{"compound": "InLiPdRu", "space_group": "F-43m, no. 216", "method": "HISS+SOC", "V/N [A^3/atom]": 15}
{"compound": "GeRb2S4Zn", "space_group": "I-42m, no. 121", "method": "hybrid DFT (HSE06)", "remark": "without LO-TO splitting", "highest optical phonon frequency at Γ [cm^-1]": 400}